DFT results

HSE06 gives the Ti_Si–Si_C center in 4H-SiC (space group P6_3mc) (global-minimum configuration found for each charge state) (remark: not checked against measurements) a relaxation volume in charge state -1 with the Fermi level at the valence band maximum of 19.9 Å^3, an Ω_rel for q = -1 with EF at the conduction-band minimum of 19.6 Å^3, a biaxial strain coefficient of the formation energy ((001) plane, tensile strain positive) in charge state -1, Fermi energy at the valence-band maximum of -615 meV/%, a dE_f/dε for uniaxial stress ∥ [100] (ε > 0 in tension, q = -1, EF = E_VBM, min. over orientations) of -249 meV/% and a max ∂E_form/∂ε for [100] uniaxial stress, tension positive, maximum taken over orientations, charge state q = -1, εF = VBM of -231 meV/%.